First-principles data

Formula, Case, Functional, Remark, Segregation energy from its most stable site in bulk Cu (negative if bound) (most stable site) [eV]
"nitrogen at a Σ5 coincidence-site-lattice symmetric tilt boundary in fcc Cu, (310) plane and [001] tilt axis", 1.24 solute atoms per nm², r²SCAN, this method missed its lab check, -0.92